Simulation summary

Calculations on the reaction O-H* + SiH3(NiPr2) → O-SiH2(NiPr2)* + H2 (first ligand exchange) on a-SiO2 slab with a surface OH concentration of 4.1 per nm² (1.45 nm² cell) with HSE06-D3(BJ)//r2SCAN+rVV10 (remark: r2SCAN+rVV10 missed its lab check on barriers; includes a rearrangement after desorption; one patch of a glass that a learned potential made) yield an effective barrier with desorption included (largest climb from any state to a later one along the reaction path) of 1.65 eV.